DFT results

With DFT-r2SCAN, we obtain for Mg4CuGa5 [I4] an elastic stiffness constant C16 of 8.0 GPa.